Computed values

Compound	Space group	experiment	Method	Energy of formation [eV per atom]
molybdenum(VI) oxide	P4/nmm, No. 129	MoO3 (orthorhombic, Pnma): formation enthalpy = -745 kJ/mol (298 K)	r2SCAN+U	-1.9